Simulation summary

Calculations on NiPd₃InSb (P3m1, #156) with OFR2 yield a volume of 16.0 Å³ per atom.
With DFT-r2SCAN, we obtain for CaScSb₂ (I4/mmm, #139) (biaxial ε∥ = +1.2%, (001) plane) a volume of 29.1 Å³ per atom.
Calculations on AlSbSe₂Te (P3m1, #156) with r2SCAN+D3(BJ) yield a volume of 25.5 Å³ per atom.
With DFT-PBEsol, we obtain for FeAlO₄ (P2₁/c, #14) (remark: not the ground state) a volume of 8.9 Å³ per atom.